Compound & Space group & Case & Functional & Remark & Electron affinity [eV] & measured \\
\hline
GaAl2N3 & P31m & (10-10) surface, 14.1 Å film & r²SCAN & - & 2.88 & - \\
tantalum vanadium oxide TaVO5 & #85 & (100) surface, 3.4-Å-thick slab & MS1 & doubtful: the cell's symmetry or starting geometry may have kept it from a lower structure & 5.94 & - \\
cesium lutetium telluride CsLuTe2 & #166 & (11-20) surface, 8.8-Å-thick slab & r2SCAN+SOC & - & 2.28 & - \\
MgAg2TeSe4 (110) & #74 & 5.6-Å-thick slab & BLYP & - & 4.16 & - \\
Cd2ZnS2Te & Imm2 & (010) surface, 4.2 Å film & HSE & - & 3.22 & - \\
AlBP2 (100) & #31 & 15.5-Å-thick slab & GGA-PBEsol & - & 3.98 & - \\
lead oxide Pb2O3 & #62 & (001) surface, 8.8-Å-thick slab & r2SCAN+rVV10 & - & 4.22 & - \\
TiGeO4 (100) & #119 & 5.6-Å-thick slab & LDA & - & 4.80 & - \\
magnesium tin antimonide MgSn2Sb2 & #36 & (110) surface, 9.1-Å-thick slab & HSE & doubtful: this k-mesh is coarse for a metal & 3.96 & - \\
vanadium aluminum oxide VAlO3 & #11 & (100) surface, 9.8-Å-thick slab & r²SCAN & not the ground state & 4.10 & - \\
Y2ScAlO6 & R-3 & (11-20) surface, 8.2 Å film & HSE03 & - & 2.01 & - \\
strontium titanium oxide SrTiO3 & #148 & (10-11) surface, 4.4-Å-thick slab & PBEsol+U & - & 0.57 & SrTiO3 (Pm-3m): electron affinity 3.9 eV \\